Simulation summary

[r²SCAN] Fe3Pt4Ag (P4/mmm): density = 15.08 g/cm3, ΔE vs. competing phases = 64 meV atom⁻¹, E_coh = 5.17 eV/atom, density of states at the Fermi level = 0.43 per eV per atom
[r²SCAN] Tm₃Cu₃Bi₄ (I4̄3d, #220): density = 11.18 g/cm3, ΔE vs. competing phases = 75 meV atom⁻¹
[r2SCAN+rVV10] Th₂Sb₃Se (P4mm, #99): density = 8.93 g/cm3, ΔE vs. competing phases = -14 meV atom⁻¹, E_coh = 5.19 eV/atom, density of states at the Fermi level = 0.21 per eV per atom
[r²SCAN] CaCdHf2O6 (R3): density = 7.55 g/cm3, ΔE vs. competing phases = 25 meV atom⁻¹, E_coh = 6.50 eV/atom
[r²SCAN] Rb₂K₃AuAs₂ (P6₃/mmc, #194): density = 3.66 g/cm3, ΔE vs. competing phases = 2 meV atom⁻¹, E_coh = 2.20 eV/atom
[r²SCAN] Hf₂Ta₃Si₄ (P2₁/c, #14): density = 11.50 g/cm3, ΔE vs. competing phases = -62 meV atom⁻¹, E_coh = 6.94 eV/atom, density of states at the Fermi level = 0.29 per eV per atom
[r2SCAN+rVV10] Ba₂VS₄ (P2₁/m, #11): density = 3.99 g/cm3, ΔE vs. competing phases = 17 meV atom⁻¹, E_coh = 5.00 eV/atom
[r2SCAN+rVV10] RbNa₂Ag₃P₂ (R3̄m, #166): density = 4.62 g/cm3, ΔE vs. competing phases = 7 meV atom⁻¹, E_coh = 2.81 eV/atom
[GGA-PBEsol] trinickel boride (Pnma, #62): density = 8.53 g/cm3, ΔE vs. competing phases = -22 meV atom⁻¹, density of states at the Fermi level = 0.68 per eV per atom; vs expt.: density = 8.19 g/cm³ (X-ray)
[r2SCAN+rVV10] K₃Au₃I₈ (C2/c, #15): density = 5.49 g/cm3, ΔE vs. competing phases = 10 meV atom⁻¹, E_coh = 2.61 eV/atom
[r2SCAN+rVV10] In₂GeTe (R3̄m, #166): density = 6.03 g/cm3, ΔE vs. competing phases = 141 meV atom⁻¹, E_coh = 3.04 eV/atom, density of states at the Fermi level = 0.31 per eV per atom
[r2SCAN+U] weberite-type Na₂MgCrF₇: density = 3.15 g/cm3, ΔE vs. competing phases = -2 meV atom⁻¹
[r2SCAN+U] triclinic CuWO4 (P-1): density = 7.73 g/cm3, ΔE vs. competing phases = -7 meV atom⁻¹; vs expt.: density = 7.5 g/cm³ (298 K)
[r²SCAN] SrLa₄Pt₄ (Pnma, #62): density = 9.89 g/cm3, ΔE vs. competing phases = 49 meV atom⁻¹, E_coh = 5.56 eV/atom, density of states at the Fermi level = 0.74 per eV per atom
[r²SCAN] SbSiTe₃ (R3̄, #148): density = 5.18 g/cm3, ΔE vs. competing phases = -22 meV atom⁻¹, E_coh = 2.95 eV/atom
[r2SCAN+rVV10] CuHgAuSnTe₄ (I4̄, #82): density = 7.27 g/cm3, ΔE vs. competing phases = 38 meV atom⁻¹, E_coh = 2.89 eV/atom, density of states at the Fermi level = 0.05 per eV per atom
[r2SCAN+rVV10] La4Bi2Te (I-42d): density = 7.88 g/cm3, ΔE vs. competing phases = 47 meV atom⁻¹, E_coh = 4.77 eV/atom, density of states at the Fermi level = 0.99 per eV per atom
[r2SCAN+rVV10] RbLuSe₂ (R3̄m, #166): density = 6.02 g/cm3, ΔE vs. competing phases = -187 meV atom⁻¹, E_coh = 4.68 eV/atom
[r²SCAN] LiNb₄S₈ (R3m, #160): density = 4.18 g/cm3, ΔE vs. competing phases = 40 meV atom⁻¹, E_coh = 5.20 eV/atom, density of states at the Fermi level = 0.44 per eV per atom
[r²SCAN] Ge3P4 (P-43m): density = 3.97 g/cm3, ΔE vs. competing phases = 46 meV atom⁻¹, E_coh = 3.57 eV/atom
[r2SCAN+rVV10] VSn₂ (Fddd, #70), no spin: density = 8.01 g/cm3, E_coh = 3.98 eV/atom, density of states at the Fermi level = 0.649 per eV per atom
[r2SCAN+rVV10] Ti7VS24 (Cm): density = 3.25 g/cm3, ΔE vs. competing phases = 2 meV atom⁻¹, E_coh = 4.63 eV/atom
[r²SCAN] Mn₂Ge₃O₈ (C2/m, #12): density = 5.45 g/cm3, ΔE vs. competing phases = 9 meV atom⁻¹, E_coh = 5.01 eV/atom
[r²SCAN] Sr4Mo3O10 (I4/mmm): density = 5.87 g/cm3, ΔE vs. competing phases = -1 meV atom⁻¹, E_coh = 5.77 eV/atom, density of states at the Fermi level = 0.17 per eV per atom
[r2SCAN+rVV10] Mg₂Zn₃SeS₄ (I4̄m2, #119): density = 3.54 g/cm3, ΔE vs. competing phases = 39 meV atom⁻¹, E_coh = 3.56 eV/atom
[r²SCAN] La₂Th₂Ir₆O₁₉ (C2, #5): density = 10.15 g/cm3, ΔE vs. competing phases = 99 meV atom⁻¹, E_coh = 6.02 eV/atom, density of states at the Fermi level = 0.28 per eV per atom
[r²SCAN] Ba₂PdO₄ (Pbam, #55): density = 6.56 g/cm3, E_coh = 4.62 eV/atom
[r2SCAN+rVV10] Th₃AsTe₃ (P2₁/m, #11): density = 8.25 g/cm3, ΔE vs. competing phases = 43 meV atom⁻¹, E_coh = 5.66 eV/atom, density of states at the Fermi level = 0.59 per eV per atom
[r²SCAN] ZnIn2GeO6 (R3): density = 6.87 g/cm3, ΔE vs. competing phases = 45 meV atom⁻¹, E_coh = 4.46 eV/atom
[r²SCAN] digallium pentatelluride (I4/m, #87): density = 5.60 g/cm3, ΔE vs. competing phases = -12 meV atom⁻¹, E_coh = 2.73 eV/atom; vs expt.: density = 5.85 g/cm³ (tetragonal, single crystal, directly measured density)
[r2SCAN+rVV10] LiInTeS (I2₁2₁2₁, #24): density = 4.31 g/cm3, ΔE vs. competing phases = 26 meV atom⁻¹, E_coh = 3.37 eV/atom
[HSEsol] Ag₈Al₇RhTe₁₆ (I4̄, #82): density = 5.61 g/cm3, ΔE vs. competing phases = 77 meV atom⁻¹